First-principles data

Crystal  Case  Theory  Remark  Result
free-standing (111) slab of monoclinic (P21/c) ZrO2 with 2 cation layers  lateral cell dimensions optimized, as-cut areas used, no adsorbates  r2SCAN+rVV10  not checked against measurements; the film left that phase as it relaxed, and what it became depends on the search  avg. cation Bader charge, cation layer no. 1 from surface, avg. of both faces 2.68 e
free-standing HfO2 slab (parent phase: polar orthorhombic Pca21, orientation: (110), cation layers: 8)  36 Å² surface cell with 1 × (3 O removed, 2 N substituted in) on each side, polar along [001]  r2SCAN+rVV10  not checked against measurements  avg. cation Bader charge, cation layer no. 1 from surface, avg. of both faces 2.45 e; avg. cation Bader charge, cation layer no. 2 from surface, avg. of both faces 2.56 e; avg. cation Bader charge, cation layer no. 3 from surface, avg. of both faces 2.65 e; avg. cation Bader charge, cation layer no. 4 from surface, avg. of both faces 2.66 e
free-standing (-111) slab of monoclinic (P21/c) Hf0.5Zr0.5O2 with 5 cation layers  hafnium and zirconium occupying alternate planes, 3 NH3 added to each face of the 44 Å² cell  r2SCAN+rVV10  not checked against measurements; sensitive to the arrangement of H  ⟨q_Bader⟩ of cations in cation layer 1 (numbered from the higher-E_vac side) 2.65 e; ⟨q_Bader⟩ of cations in cation layer 2 (numbered from the higher-E_vac side) 2.66 e; ⟨q_Bader⟩ of cations in cation layer 3 (numbered from the higher-E_vac side) 2.67 e; ⟨q_Bader⟩ of cations in cation layer 4 (numbered from the higher-E_vac side) 2.67 e; ⟨q_Bader⟩ of cations in cation layer 5 (numbered from the higher-E_vac side) 2.65 e